| compound | space group | theory | formation enthalpy [eV/atom] |
|---|---|---|---|
| yttrium indium nitride Y3InN2 | P63/mmc | PET-MAD-S 1.6 (machine-learned potential) | -1.52 |
| Au-Ag-In compound Au3Ag6In2 | C2/m | GGA-PBEsol | -0.11 |